First-principles data

PBEsol gives Mo2WPt6Cu3 [Cmmm] a polycrystalline longitudinal sound velocity of 4.945 km/s, a transverse acoustic velocity v_T in polycrystalline form of 2.666 km/s and an elastic-constant Debye temperature T_D of 366.7 K.
PET-OMAD-S+D3(BJ) (machine-learned potential) predicts that monoclinic In6Al2Sb3P3As2 [No. 8] has a polycrystalline longitudinal sound velocity of 4.140 km/s, a transverse acoustic velocity v_T in polycrystalline form of 2.118 km/s and an elastic-constant Debye temperature T_D of 235.4 K.
PBEsol gives cubic Mg3HgTe4 [No. 215] a polycrystalline longitudinal sound velocity of 3.329 km/s, a transverse acoustic velocity v_T in polycrystalline form of 1.576 km/s and an elastic-constant Debye temperature T_D of 163.5 K.
PBEsol predicts that orthorhombic Ti6MoCo5 [No. 71] has a polycrystalline longitudinal sound velocity of 6.245 km/s, a transverse acoustic velocity v_T in polycrystalline form of 3.129 km/s and an elastic-constant Debye temperature T_D of 443.6 K.
PET-OMat-S (machine-learned potential) gives monoclinic In3Ga3Al2P2As6 [No. 5] a polycrystalline longitudinal sound velocity of 4.745 km/s, a transverse acoustic velocity v_T in polycrystalline form of 2.708 km/s and an elastic-constant Debye temperature T_D of 306.6 K.
PBEsol gives orthorhombic Ag2Rh2Pt5 [No. 44] a polycrystalline longitudinal sound velocity of 4.469 km/s, a transverse acoustic velocity v_T in polycrystalline form of 2.133 km/s and an elastic-constant Debye temperature T_D of 289.7 K.
r2SCAN gives orthorhombic HfVZrCrN4 [No. 25] a polycrystalline longitudinal sound velocity of 7.337 km/s, a transverse acoustic velocity v_T in polycrystalline form of 4.396 km/s and an elastic-constant Debye temperature T_D of 659.5 K.
r2SCAN gives Co7Pt3 [C2/m] a polycrystalline longitudinal sound velocity of 5.036 km/s, a transverse acoustic velocity v_T in polycrystalline form of 2.671 km/s and an elastic-constant Debye temperature T_D of 383.6 K.